Ta at the Σ13 (510)[001] symmetric tilt grain boundary in bcc Mo, substituting for Mo 1.6 Å from the boundary plane, one solute atom per 0.76 nm² by r²SCAN (remark: this method missed its lab check) -> segregation energy from a substitutional site in bulk Mo (negative if bound) 0.04 eV